{"formula": "Zn substituting for Ni at the Σ9 (221)[1-10] symmetric tilt grain boundary in CsCl-type NiAl", "case": "most stable site, one solute atom per 0.74 nm²", "xc": "r2SCAN", "distance between the zinc solute and its closest nickel neighbor [angstrom]": 2.39, "distance between the zinc solute and its closest aluminum neighbor [angstrom]": 2.48, "Bader charge of solute Zn [e]": -0.92, "Voronoi volume VV of solute Zn [Å3]": 13.0}